La3Pd4Sb4 (Immm), (107) surface by RPBE (remark: on (107), O next to La, H to La and Pd) -> barrier to splitting adsorbed H2O in RPBE 0.56 eV, transition-state energy for splitting H2O in RPBE -0.02 eV, energy of H2O's fragments side by side in RPBE -1.43 eV
ScCoGe (Pnma), (101) surface by RPBE (remark: on (101), O next to Sc, H to Co and Sc) -> barrier to splitting adsorbed H2O in RPBE 0.23 eV, transition-state energy for splitting H2O in RPBE -0.446 eV
ScZr4N5 (I4/m), (001) surface by RPBE (remark: on (001), O next to Zr, H to N and Zr) -> barrier to splitting adsorbed H2O in RPBE 0.22 eV, transition-state energy for splitting H2O in RPBE -0.084 eV
Ta7Mo (Cmmm), (041) facet by RPBE (remark: on (041), next to Ta) -> barrier to splitting adsorbed H2O in RPBE 0.27 eV, transition-state energy for splitting H2O in RPBE -0.088 eV, energy of H2O's fragments side by side in RPBE -2.44 eV
Sc3Hf5N8 (R-3m), (01-12) surface by RPBE (remark: on the ScHfN2 side of (01−12), O next to Hf, H to Hf and N) -> barrier to splitting adsorbed H2O in RPBE 0.22 eV, transition-state energy for splitting H2O in RPBE -0.123 eV